Computed values

* freestanding (111)-oriented Hf₀.₅Zr₀.₅O₂ thin film 2 cation layers thick, cut from the ferroelectric orthorhombic Pca2_1 phase, polar c axis, layer-by-layer Hf/Zr ordering, no adsorbates: one-shot HSE06 on r²SCAN+rVV10 orbitals and geometries (remark: not checked against measurements; includes the effect of the field from its faces' net charge) slab energy in excess of the bulk crystal divided by the total area of both surfaces 1.189 J m⁻², total energy relative to the bulk m-phase (P21/c) 907.9 meV per cation
* freestanding (111)-oriented HfO₂ thin film 5 cation layers thick, cut from the ferroelectric orthorhombic Pca2_1 phase, spontaneous polarization along c, positive termination takes up 2 OH⁻ and negative termination 2 H⁺, both per 45 Å²: r²SCAN on r²SCAN+rVV10 geometries (remark: not checked against measurements; includes the effect of the field from its faces' net charge) surface excess energy per unit area relative to the parent crystal and gaseous H₂O at 0 K, averaged over both sides 0.833 J m⁻², E − E_ref (ref.: bulk monoclinic P21/c with isolated H₂O at 0 K) 295.3 meV per cation, adsorption energy ΔE_ads of H₂O on the bare slab, normalized per pair of surface charges added (negative if stabilizing) -1.874 eV